Simulation summary

- InAlS3 (R3c), under biaxial strain of +2% in the (0001) plane, other dimensions fixed: GGA-PBEsol average nearest-neighbor distance 2.457 Å, shortest Al–neighbor distance in the first coordination shell 2.430 Å, maximum distance from Al to its first-shell neighbors 2.516 Å